DFT results

crystal; symmetry; method; optical dielectric constant (real part, 633 nm); ε_2 at 633 nm
Al4CoNiSc2; Amm2; r²SCAN; -0.84; 20
ordered Sr0.75Ca0.25Pd2; R3m; r²SCAN; -3.7; 22